Cd2As2Te5 [C2] by r²SCAN -> volume 38 Å³/atom
Ba2CeMoO6 [Fm-3m] by r²SCAN -> shear modulus μ 63 GPa, elastic modulus (E) 165 GPa